Computed values

When AlN (P63mc) (hexagonal wurtzite, (0001)[1-100] shear superimposed on a constant hydrostatic tensile preload of 2 GPa, other stresses relaxed, stress and strain zeroed after preloading) is calculated with r2SCAN meta-GGA, the bond distance r_Al–N (bond with the largest elongation, shear strain 35%) is 1.959 Å.